Calculated properties

According to PBEsol, rhombohedral Cd2HfGeO6 (R3) has a hole mass (harmonic mean over directions) of 2.203 m_e.